Computed values

Cu2Ti5S10 in P-1 was studied in r2SCAN meta-GGA (remark: metallic, and in good metals electrons carry most of the heat), where its Pugh's ratio B/G equals 1.94, its longitudinal sound velocity equals 5.66 km/s, its shear wave velocity equals 3.13 km/s, its mean acoustic wave velocity equals 3.49 km/s, its Debye temperature (Θ$_{D}$) equals 401 K and its κ$_{L}$,min equals 0.99 W/mK.
Ba5Bi2 in C2/c was studied in r2SCAN+rVV10, where its Pugh's ratio B/G equals 1.92, its longitudinal sound velocity equals 2.43 km/s, its shear wave velocity equals 1.35 km/s, its mean acoustic wave velocity equals 1.50 km/s, its Debye temperature (Θ$_{D}$) equals 122 K and its κ$_{L}$,min equals 0.21 W/mK.
Y$_{4}$Se$_{2}$S in #166 was studied in r2SCAN+rVV10 (remark: metallic, and in good metals electrons carry most of the heat), where its Pugh's ratio B/G equals 1.76, its longitudinal sound velocity equals 5.03 km/s, its shear wave velocity equals 2.86 km/s, its mean acoustic wave velocity equals 3.18 km/s, its Debye temperature (Θ$_{D}$) equals 325 K and its κ$_{L}$,min equals 0.71 W/mK.
Within r2SCAN meta-GGA, AgAu4Sn in C2/m (remark: metallic, and in good metals electrons carry most of the heat) is found to have a Pugh's ratio B/G of 6.52, a longitudinal sound velocity of 3.09 km/s, a shear wave velocity of 1.10 km/s, a mean acoustic wave velocity of 1.25 km/s, a Debye temperature (Θ$_{D}$) of 141 K and a κ$_{L}$,min of 0.42 W/mK.
Within r2SCAN meta-GGA, Y$_{4}$Pd$_{2}$Ga$_{5}$ in #10 (remark: metallic, and in good metals electrons carry most of the heat) is found to have a Pugh's ratio B/G of 2.27, a longitudinal sound velocity of 4.36 km/s, a shear wave velocity of 2.30 km/s, a mean acoustic wave velocity of 2.57 km/s, a Debye temperature (Θ$_{D}$) of 276 K and a κ$_{L}$,min of 0.65 W/mK.
Within r2SCAN+rVV10, Bi$_{4}$Te$_{3}$Se$_{3}$ in #8 is found to have a Pugh's ratio B/G of 1.62, a longitudinal sound velocity of 2.71 km/s, a shear wave velocity of 1.58 km/s, a mean acoustic wave velocity of 1.75 km/s, a Debye temperature (Θ$_{D}$) of 164 K and a κ$_{L}$,min of 0.32 W/mK.
Within r2SCAN meta-GGA, Sc2HfZn3 in P-3m1 (remark: metallic, and in good metals electrons carry most of the heat) is found to have a Pugh's ratio B/G of 1.83, a longitudinal sound velocity of 4.82 km/s, a shear wave velocity of 2.71 km/s, a mean acoustic wave velocity of 3.01 km/s, a Debye temperature (Θ$_{D}$) of 341 K and a κ$_{L}$,min of 0.82 W/mK.
Cu2GaTe2Se in Cc was studied in r2SCAN+rVV10 (remark: metallic, and in good metals electrons carry most of the heat), where its Pugh's ratio B/G equals 3.09, its longitudinal sound velocity equals 3.91 km/s, its shear wave velocity equals 1.86 km/s, its mean acoustic wave velocity equals 2.09 km/s, its Debye temperature (Θ$_{D}$) equals 215 K and its κ$_{L}$,min equals 0.51 W/mK.
Within r2SCAN meta-GGA, La4Pt3Ag in Pmm2 (remark: metallic, and in good metals electrons carry most of the heat) is found to have a Pugh's ratio B/G of 4.27, a longitudinal sound velocity of 3.22 km/s, a shear wave velocity of 1.36 km/s, a mean acoustic wave velocity of 1.54 km/s, a Debye temperature (Θ$_{D}$) of 154 K and a κ$_{L}$,min of 0.38 W/mK.
La2Mo2Ge2C in C2/m was studied in r2SCAN meta-GGA (remark: metallic, and in good metals electrons carry most of the heat), where its Pugh's ratio B/G equals 1.90, its longitudinal sound velocity equals 5.01 km/s, its shear wave velocity equals 2.79 km/s, its mean acoustic wave velocity equals 3.10 km/s, its Debye temperature (Θ$_{D}$) equals 340 K and its κ$_{L}$,min equals 0.80 W/mK.
Within r2SCAN meta-GGA, Sr$_{3}$PdP$_{4}$ in #71 is found to have a Pugh's ratio B/G of 2.00, a longitudinal sound velocity of 4.97 km/s, a shear wave velocity of 2.72 km/s, a mean acoustic wave velocity of 3.03 km/s, a Debye temperature (Θ$_{D}$) of 311 K and a κ$_{L}$,min of 0.69 W/mK.
Mg$_{4}$TaPt$_{5}$ in #123 was studied in r2SCAN meta-GGA (remark: metallic, and in good metals electrons carry most of the heat), where its Pugh's ratio B/G equals 2.09, its longitudinal sound velocity equals 4.32 km/s, its shear wave velocity equals 2.33 km/s, its mean acoustic wave velocity equals 2.61 km/s, its Debye temperature (Θ$_{D}$) equals 310 K and its κ$_{L}$,min equals 0.80 W/mK.